Calculated properties

formula & space group & system & functional & remark & total magnetization of the cell [μB] & maximum local spin moment [μB] \\
\hline
Bi$_{2}$Sr$_{4}$O & P2$_{1}$/m & neutral Bi$_{\mathrm{i}}$ defect, 28-atom cell & r2SCAN & - & 1 & 0.207 \\
Ga2Al2P3As & P3m1 & neutral Al vacancy (next to 4 P), 32-atom cell & r2SCAN+D3(BJ) & doubtful: the moment doesn't fit the electron count, so bands are partly filled on this k-mesh & 1.222 & 0.396 \\